First-principles data

1. amorphous Si₀.₅₈Ca₀.₄₂O₁.₅₈: r2SCAN+rVV10 (remark: a learned potential made the glass) Cahill-Pohl minimum thermal conductivity at 300 K 1.0 W/(m K), Cahill-Pohl minimum thermal conductivity at high temperature 1.2 W/(m K), longitudinal speed of sound 5.96 km/s, transverse speed of sound 3.23 km/s
2. amorphous aluminum silicon calcium oxynitride (Si/(Al+Si+Ca) = 0.4, Ca/(Al+Si+Ca) = 0.2, N/(N+O) = 0.28): r2SCAN+rVV10 (remark: a learned potential made the glass) Cahill-Pohl minimum thermal conductivity at 300 K 1.3 W/(m K), Cahill-Pohl minimum thermal conductivity at high temperature 1.6 W/(m K), longitudinal speed of sound 7.23 km/s, transverse speed of sound 4.02 km/s
3. amorphous TeO₂-Li₂O (molar ratio 80:20): r2SCAN+rVV10 (remark: a learned potential made the glass) Cahill-Pohl minimum thermal conductivity at 300 K 0.57 W/(m K), Cahill-Pohl minimum thermal conductivity at high temperature 0.59 W/(m K), longitudinal speed of sound 3.10 km/s, transverse speed of sound 1.69 km/s
4. amorphous Ge₀.₄₃Te₀.₃₃Se₀.₂₄: r2SCAN+rVV10 (remark: a learned potential made the glass; its conductivities tend to be high) Cahill-Pohl minimum thermal conductivity at 300 K 0.29 W/(m K), Cahill-Pohl minimum thermal conductivity at high temperature 0.30 W/(m K), longitudinal speed of sound 2.47 km/s, transverse speed of sound 1.36 km/s
5. amorphous Sn61Zn20Hf19 oxide: r2SCAN+rVV10 (remark: a learned potential made the glass) Cahill-Pohl minimum thermal conductivity at 300 K 0.96 W/(m K), Cahill-Pohl minimum thermal conductivity at high temperature 1.1 W/(m K), longitudinal speed of sound 5.06 km/s, transverse speed of sound 2.66 km/s
6. amorphous In61Ga29Sn10 oxide: r2SCAN+rVV10 (remark: a learned potential made the glass) Cahill-Pohl minimum thermal conductivity at 300 K 0.92 W/(m K), Cahill-Pohl minimum thermal conductivity at high temperature 1.0 W/(m K), longitudinal speed of sound 5.02 km/s, transverse speed of sound 2.56 km/s
7. amorphous ZnSnOx (Zn:Sn = 57:43): r2SCAN+rVV10 (remark: a learned potential made the glass) Cahill-Pohl minimum thermal conductivity at 300 K 0.98 W/(m K), Cahill-Pohl minimum thermal conductivity at high temperature 1.1 W/(m K), longitudinal speed of sound 5.26 km/s, transverse speed of sound 2.64 km/s
8. amorphous carbon-hydrogen (86 at.% C and 14 at.% H, 2.292 g/cm3): r2SCAN+rVV10 (remark: a learned potential made the glass) Cahill-Pohl minimum thermal conductivity at 300 K 1.9 W/(m K), Cahill-Pohl minimum thermal conductivity at high temperature 3.7 W/(m K), longitudinal speed of sound 12.0 km/s, transverse speed of sound 6.84 km/s
9. amorphous Sb32As21Te47: r2SCAN+rVV10 (remark: a learned potential made the glass; its conductivities tend to be high) Cahill-Pohl minimum thermal conductivity at 300 K 0.26 W/(m K), Cahill-Pohl minimum thermal conductivity at high temperature 0.27 W/(m K), longitudinal speed of sound 2.36 km/s, transverse speed of sound 1.27 km/s
10. amorphous Sn₀.₅₄Zn₀.₂₃Zr₀.₁₄W₀.₀₉O₁.₈₆: r2SCAN+rVV10 (remark: a learned potential made the glass) Cahill-Pohl minimum thermal conductivity at 300 K 0.94 W/(m K), Cahill-Pohl minimum thermal conductivity at high temperature 1.1 W/(m K), longitudinal speed of sound 5.12 km/s, transverse speed of sound 2.65 km/s
11. Hf26.2La6.5Si1.7O65.6 glass: r2SCAN+rVV10 (remark: a learned potential made the glass) Cahill-Pohl minimum thermal conductivity at 300 K 0.87 W/(m K), Cahill-Pohl minimum thermal conductivity at high temperature 0.96 W/(m K), longitudinal speed of sound 4.70 km/s, transverse speed of sound 2.38 km/s
12. amorphous Ta₀.₅₅Nb₀.₄₅Ox: r2SCAN+rVV10 (remark: a learned potential made the glass; the cells have voids) Cahill-Pohl minimum thermal conductivity at 300 K 0.72 W/(m K), Cahill-Pohl minimum thermal conductivity at high temperature 0.77 W/(m K), longitudinal speed of sound 3.99 km/s, transverse speed of sound 2.22 km/s
13. amorphous Hf51Al34Si15 oxide: r2SCAN+rVV10 (remark: a learned potential made the glass) Cahill-Pohl minimum thermal conductivity at 300 K 1.0 W/(m K), Cahill-Pohl minimum thermal conductivity at high temperature 1.2 W/(m K), longitudinal speed of sound 5.49 km/s, transverse speed of sound 2.88 km/s
14. amorphous B-Si (43 at.% Si, balance B, 2.421 g/cm3): r2SCAN+rVV10 (remark: a learned potential made the glass) Cahill-Pohl minimum thermal conductivity at 300 K 1.5 W/(m K), Cahill-Pohl minimum thermal conductivity at high temperature 2.1 W/(m K), longitudinal speed of sound 9.40 km/s, transverse speed of sound 5.59 km/s
15. amorphous Si₀.₅₈Ca₀.₁₆Ti₀.₁₅Al₀.₁₁O₁.₇₈: r2SCAN+rVV10 (remark: a learned potential made the glass) Cahill-Pohl minimum thermal conductivity at 300 K 1.1 W/(m K), Cahill-Pohl minimum thermal conductivity at high temperature 1.2 W/(m K), longitudinal speed of sound 5.86 km/s, transverse speed of sound 3.35 km/s
16. amorphous carbon-hydrogen (81 at.% C and 19 at.% H, 2.819 g/cm3): r2SCAN+rVV10 (remark: a learned potential made the glass; the glass is under strong stress) Cahill-Pohl minimum thermal conductivity at 300 K 1.9 W/(m K), Cahill-Pohl minimum thermal conductivity at high temperature 5.6 W/(m K), longitudinal speed of sound 14.8 km/s, transverse speed of sound 9.01 km/s
17. amorphous Si68Al19Zr13 oxide: r2SCAN+rVV10 (remark: a learned potential made the glass; the cells have voids) Cahill-Pohl minimum thermal conductivity at 300 K 1.0 W/(m K), Cahill-Pohl minimum thermal conductivity at high temperature 1.1 W/(m K), longitudinal speed of sound 5.48 km/s, transverse speed of sound 3.26 km/s
18. amorphous Hf₀.₅₅Si₀.₃₄Al₀.₁₁O₁.₉₄: r2SCAN+rVV10 (remark: a learned potential made the glass) Cahill-Pohl minimum thermal conductivity at 300 K 0.92 W/(m K), Cahill-Pohl minimum thermal conductivity at high temperature 1.0 W/(m K), longitudinal speed of sound 4.77 km/s, transverse speed of sound 2.63 km/s
19. amorphous Ge44Sb20As6Te30: r2SCAN+rVV10 (remark: a learned potential made the glass; its conductivities tend to be high) Cahill-Pohl minimum thermal conductivity at 300 K 0.35 W/(m K), Cahill-Pohl minimum thermal conductivity at high temperature 0.36 W/(m K), longitudinal speed of sound 2.89 km/s, transverse speed of sound 1.62 km/s
20. amorphous Se₀.₅₈Ge₀.₃₅Ga₀.₀₇: r2SCAN+rVV10 (remark: a learned potential made the glass; its conductivities tend to be high) Cahill-Pohl minimum thermal conductivity at 300 K 0.33 W/(m K), Cahill-Pohl minimum thermal conductivity at high temperature 0.33 W/(m K), longitudinal speed of sound 2.61 km/s, transverse speed of sound 1.45 km/s
21. amorphous As₀.₃₆S₀.₃₃Se₀.₃₁: r2SCAN+rVV10 (remark: a learned potential made the glass; its conductivities tend to be high) Cahill-Pohl minimum thermal conductivity at 300 K 0.28 W/(m K), Cahill-Pohl minimum thermal conductivity at high temperature 0.29 W/(m K), longitudinal speed of sound 2.30 km/s, transverse speed of sound 1.22 km/s
22. amorphous Se₀.₇₈Ge₀.₁₄As₀.₀₈: r2SCAN+rVV10 (remark: a learned potential made the glass; its conductivities tend to be high) Cahill-Pohl minimum thermal conductivity at 300 K 0.24 W/(m K), Cahill-Pohl minimum thermal conductivity at high temperature 0.24 W/(m K), longitudinal speed of sound 2.04 km/s, transverse speed of sound 1.09 km/s
23. amorphous silicon yttrium aluminum oxynitride (Y/(Si+Y+Al) = 0.25, Al/(Si+Y+Al) = 0.12, N/(N+O) = 0.23): r2SCAN+rVV10 (remark: a learned potential made the glass) Cahill-Pohl minimum thermal conductivity at 300 K 1.2 W/(m K), Cahill-Pohl minimum thermal conductivity at high temperature 1.5 W/(m K), longitudinal speed of sound 6.74 km/s, transverse speed of sound 3.74 km/s
24. amorphous Ta64Zr26Al10 oxide: r2SCAN+rVV10 (remark: a learned potential made the glass) Cahill-Pohl minimum thermal conductivity at 300 K 0.85 W/(m K), Cahill-Pohl minimum thermal conductivity at high temperature 0.93 W/(m K), longitudinal speed of sound 4.49 km/s, transverse speed of sound 2.43 km/s
25. amorphous silicon-carbon-nitrogen-hydrogen (23 at.% Si, 29 at.% C, 25 at.% N and 23 at.% H, 2.001 g/cm3): r2SCAN+rVV10 (remark: a learned potential made the glass) Cahill-Pohl minimum thermal conductivity at 300 K 1.4 W/(m K), Cahill-Pohl minimum thermal conductivity at high temperature 1.9 W/(m K), longitudinal speed of sound 7.83 km/s, transverse speed of sound 4.56 km/s
26. amorphous Zr₀.₅₁Si₀.₄₉Ox: r2SCAN+rVV10 (remark: a learned potential made the glass) Cahill-Pohl minimum thermal conductivity at 300 K 1.0 W/(m K), Cahill-Pohl minimum thermal conductivity at high temperature 1.2 W/(m K), longitudinal speed of sound 5.52 km/s, transverse speed of sound 3.13 km/s
27. amorphous S₀.₇₁Si₀.₂₉: r2SCAN+rVV10 (remark: a learned potential made the glass; its conductivities tend to be high) Cahill-Pohl minimum thermal conductivity at 300 K 0.31 W/(m K), Cahill-Pohl minimum thermal conductivity at high temperature 0.32 W/(m K), longitudinal speed of sound 2.61 km/s, transverse speed of sound 1.39 km/s
28. amorphous hafnium aluminum oxynitride (Al/(Hf+Al) = 0.27, N/(N+O) = 0.4): r2SCAN+rVV10 (remark: a learned potential made the glass) Cahill-Pohl minimum thermal conductivity at 300 K 0.98 W/(m K), Cahill-Pohl minimum thermal conductivity at high temperature 1.1 W/(m K), longitudinal speed of sound 5.15 km/s, transverse speed of sound 2.72 km/s
29. amorphous Si25Ge22Te53: r2SCAN+rVV10 (remark: a learned potential made the glass; its conductivities tend to be high) Cahill-Pohl minimum thermal conductivity at 300 K 0.31 W/(m K), Cahill-Pohl minimum thermal conductivity at high temperature 0.31 W/(m K), longitudinal speed of sound 2.67 km/s, transverse speed of sound 1.49 km/s
30. amorphous S₀.₃₈Ge₀.₃₂Te₀.₁₈Se₀.₁₂: r2SCAN+rVV10 (remark: a learned potential made the glass; its conductivities tend to be high) Cahill-Pohl minimum thermal conductivity at 300 K 0.30 W/(m K), Cahill-Pohl minimum thermal conductivity at high temperature 0.31 W/(m K), longitudinal speed of sound 2.50 km/s, transverse speed of sound 1.41 km/s
31. amorphous silicon-carbon-nitrogen-hydrogen (9 at.% Si, 63 at.% C, 6 at.% N and 22 at.% H, 2.760 g/cm3): r2SCAN+rVV10 (remark: a learned potential made the glass; the glass is under strong stress) Cahill-Pohl minimum thermal conductivity at 300 K 1.9 W/(m K), Cahill-Pohl minimum thermal conductivity at high temperature 4.2 W/(m K), longitudinal speed of sound 12.5 km/s, transverse speed of sound 7.14 km/s
32. amorphous Sn79Ge16Ga5 oxide: r2SCAN+rVV10 (remark: a learned potential made the glass) Cahill-Pohl minimum thermal conductivity at 300 K 0.95 W/(m K), Cahill-Pohl minimum thermal conductivity at high temperature 1.1 W/(m K), longitudinal speed of sound 5.15 km/s, transverse speed of sound 2.63 km/s